[optB88-vdW] Ir3RhAl4 [I4/mmm] (remark: doubtful: it includes the strain energy of another functional's geometry): formation enthalpy = -0.94 eV atom⁻¹
[PBEsol] ordered Y2Se0.5S1.5Te [C2]: formation enthalpy = -1.86 eV atom⁻¹
[r²SCAN] Cs2LiAlH6 [Fm-3m]: formation enthalpy = -0.30 eV atom⁻¹
[LDA] VCoNi2Si5 [Imm2] (remark: doubtful: it includes the strain energy of another functional's geometry): formation enthalpy = -0.51 eV atom⁻¹
[r2SCAN+rVV10] MoCrAsP3 [Cm]: formation enthalpy = -0.35 eV atom⁻¹
[r²SCAN] NaAlSi [P4/nmm]: formation enthalpy = -0.15 eV atom⁻¹
[MACE-MPA-0 (machine-learned potential)] actinium oxychloride [P4/nmm]: formation enthalpy = -3.32 eV atom⁻¹
[rev-vdW-DF2] Pd4S [P-421c]: formation enthalpy = -0.21 eV atom⁻¹; vs measured: formation enthalpy -67 kJ/mol (298 K)
[PBEsol] Ba2CuO4 [I4/mmm]: formation enthalpy = -1.82 eV atom⁻¹
[BEEF-vdW] Ru2CuO6 [P4_2/mnm] (remark: doubtful: it includes the strain energy of another functional's geometry): formation enthalpy = -0.86 eV atom⁻¹
[r2SCAN-L] Sc6As5Se [C2/m] (remark: doubtful: it includes the strain energy of another functional's geometry): formation enthalpy = -1.58 eV atom⁻¹
[MS-PBEl] ordered In0.75Al0.25Sb0.5As0.5 [Amm2]: formation enthalpy = -0.18 eV atom⁻¹